Calculated properties

Q: What does r2SCAN give for the Zr-Ir compound Zr2Ir in I4/mcm?
A: The bulk modulus K is 140 GPa.

Q: What does r2SCAN give for thortveitite-type Mg2As2O7?
A: The bulk modulus K is 116 GPa.

Q: What does PBE give for PbFCl-type EuOCl in P4/nmm?
A: The bulk modulus K is 61 GPa.

Task: estimate the r2SCAN result for nickel platinum telluride (NiPtTe2) in R-3m.
Answer: bulk modulus K 51 GPa

Task: estimate the r2SCAN result for Sc2AsS in P4/mmm.
Answer: bulk modulus K 98 GPa

Q: What does r2SCAN give for gadolinium tantalum germanide (GdTa3Ge) in Pmmn?
A: The bulk modulus K is 130 GPa.

Q: What does r2SCAN give for SrI2 in Pnma?
A: The bulk modulus K is 16 GPa.

Q: What does r2SCAN give for uranium tantalum nitride (UTaN2) in Pnma?
A: The bulk modulus K is 252 GPa.